Computed values

YGaBr (P$\bar{3}$m1, trigonal) was studied in r²SCAN+rVV10, where its formation energy equals -1.43 eV atom⁻¹.

Within BEEF-vdW, TiFeSi (Ima2, orthorhombic) is found to have a formation energy of -0.69 eV atom⁻¹.

Within r²SCAN, NdNiSb2 (P4/nmm) is found to have a formation energy of -0.80 eV atom⁻¹.

Within r²SCAN+rVV10, Ba2Ru (Fm-3m) is found to have a formation energy of 0.43 eV atom⁻¹.

Within r²SCAN, LaPd (Fm-3m) (no spin) is found to have a formation energy of -0.77 eV atom⁻¹. As measured, LaPd (Cmcm) has a formation enthalpy of -150 kJ/mol (298 K, high temperature calorimetry).

orthorhombic Co$_{2}$P was studied in r²SCAN, where its formation energy equals -0.41 eV atom⁻¹. Measurements on Co2P (Pnma) find a formation enthalpy of -0.678 eV/atom (298 K).

Within r²SCAN, Ca$_{2}$CuSi$_{2}$ (Cmcm, orthorhombic) is found to have a formation energy of -0.49 eV atom⁻¹.

YNiCu (Imm2, orthorhombic) was studied in r²SCAN, where its formation energy equals -0.28 eV atom⁻¹.

Within r²SCAN, Cs3AlO3 (C2/m) is found to have a formation energy of -2.08 eV atom⁻¹.

vacancy-ordered double perovskite Rb2TeCl6 (Fm-3m) was studied in r²SCAN, where its formation energy equals -1.49 eV atom⁻¹. In the lab, it shows a formation enthalpy of -1237 kJ/mol (single crystal, 298 K).

Within r²SCAN, Ni$_{9}$Sn$_{2}$Bi$_{2}$ (I4mm, tetragonal) is found to have a formation energy of -0.03 eV atom⁻¹.

Within r²SCAN+U, KCuMn2O6 (P-31m) is found to have a formation energy of -1.66 eV atom⁻¹.